Computed values

At the r²SCAN+rVV10 shifted to the HSE06 gap level, C₇H₄AgNO₂S₂ (P2₁/c) shows a n∞ of 2.02, an ε∞ of 4.07, a RI at 589 nm of 2.15, a birefringence in the long-wavelength limit of 0.402, an optical birefringence at 589 nm of 0.521 and a direct absorption onset at α = 1 μm⁻¹ of 2.62 eV.
According to r²SCAN+U shifted to the HSE06 gap, Sr₃Cr₂O₈ (C2) has a n∞ of 2.03, an ε∞ of 4.12, a RI at 589 nm of 2.23, a birefringence in the long-wavelength limit of 0.068, an optical birefringence at 589 nm of 0.136 and a direct absorption onset at α = 1 μm⁻¹ of 2.34 eV.
At the r²SCAN+rVV10 shifted to the HSE06 gap level, Sr₂Ca₂SbAsO (I4mm) shows a n∞ of 2.66, an ε∞ of 7.09, a RI at 589 nm of 2.98, a birefringence in the long-wavelength limit of 0.077, an optical birefringence at 589 nm of 0.033 and a direct absorption onset at α = 1 μm⁻¹ of 1.63 eV.
According to r²SCAN+U shifted to the HSE06 gap, CoTeO₃ (Pnma) has a n∞ of 2.20, an ε∞ of 4.83, a RI at 589 nm of 2.26, a birefringence in the long-wavelength limit of 0.126, an optical birefringence at 589 nm of 0.135 and an Abbe number Vd of 26.
According to r²SCAN shifted to the HSE06 gap, Na₂S₂O₃ (P2₁/c) has a n∞ of 1.68, an ε∞ of 2.83, a RI at 589 nm of 1.71, a birefringence in the long-wavelength limit of 0.093, an optical birefringence at 589 nm of 0.103 and an Abbe number Vd of 41.
At the r²SCAN+rVV10 shifted to the HSE06 gap level, Cs₂VSe₂S (C2/m) shows a n∞ of 2.12, an ε∞ of 4.50, a RI at 589 nm of 2.31, a birefringence in the long-wavelength limit of 0.303, an optical birefringence at 589 nm of 0.474 and a direct absorption onset at α = 1 μm⁻¹ of 2.19 eV.
According to r²SCAN shifted to the HSE06 gap, BiZnF₅ (C2/c) has a n∞ of 1.62, an ε∞ of 2.62, a RI at 589 nm of 1.64, a birefringence in the long-wavelength limit of 0.026, an optical birefringence at 589 nm of 0.029 and an Abbe number Vd of 43.
Measurements on La2CuO4 (Cmce) find an electronic permittivity of 5. According to r²SCAN shifted to the HSE06 gap, T′-La2CuO4 (I4/mmm) has a n∞ of 2.28, an ε∞ of 5.18, a RI at 589 nm of 2.48, a birefringence in the long-wavelength limit of 0.421, an optical birefringence at 589 nm of 0.660 and a direct absorption onset at α = 1 μm⁻¹ of 2.91 eV.
At the r²SCAN+rVV10 shifted to the HSE06 gap level, Tl₂CeGeSe₄ (P2/m) shows a n∞ of 3.42, an ε∞ of 11.7, a RI at 589 nm of 4.01, a birefringence in the long-wavelength limit of 0.123, an optical birefringence at 589 nm of 0.468 and a direct absorption onset at α = 1 μm⁻¹ of 1.08 eV.
According to r²SCAN shifted to the HSE06 gap, RbScO₂ (P6₃/mmc) has a n∞ of 1.89, an ε∞ of 3.57, a RI at 589 nm of 1.92, a birefringence in the long-wavelength limit of 0.073, an optical birefringence at 589 nm of 0.078 and an Abbe number Vd of 40.
At the r²SCAN+U+rVV10 shifted to the HSE06 gap level, Li₂TlMnBr₆ (R3̄) shows a n∞ of 2.12, an ε∞ of 4.51, a RI at 589 nm of 1.70, a birefringence in the long-wavelength limit of 0.100, an optical birefringence at 589 nm of 0.525 and a direct absorption onset at α = 1 μm⁻¹ of 1.56 eV.
At the r²SCAN shifted to the HSE06 gap level, AgRuF₇ (P2₁/c) shows a n∞ of 1.96, an ε∞ of 3.83, a RI at 589 nm of 2.19, a birefringence in the long-wavelength limit of 0.431, an optical birefringence at 589 nm of 0.786 and a direct absorption onset at α = 1 μm⁻¹ of 2.68 eV.
According to r²SCAN+rVV10 shifted to the HSE06 gap, RbLiBeTe₂ (I4̄m2) has a n∞ of 2.32, an ε∞ of 5.40, a RI at 589 nm of 2.46, a birefringence in the long-wavelength limit of 0.043, an optical birefringence at 589 nm of 0.061 and an Abbe number Vd of 12.
According to r²SCAN shifted to the HSE06 gap, Bi₁₄MoO₂₄ (I4/m) has a n∞ of 2.91, an ε∞ of 8.49, a RI at 589 nm of 2.30, a birefringence in the long-wavelength limit of 0.021, an optical birefringence at 589 nm of 0.268 and a direct absorption onset at α = 1 μm⁻¹ of 0.82 eV.
According to r²SCAN shifted to the HSE06 gap, Gd₃AlCrS₇ (P1) has a n∞ of 2.53, an ε∞ of 6.38, a RI at 589 nm of 2.76, a birefringence in the long-wavelength limit of 0.103, an optical birefringence at 589 nm of 0.388 and a direct absorption onset at α = 1 μm⁻¹ of 1.95 eV.
At the r²SCAN shifted to the HSE06 gap level, SrFe2OS2 (Pmmn) shows a n∞ of 2.39, an ε∞ of 5.73, a RI at 589 nm of 2.72, a birefringence in the long-wavelength limit of 0.310, an optical birefringence at 589 nm of 0.669 and a direct absorption onset at α = 1 μm⁻¹ of 2.52 eV.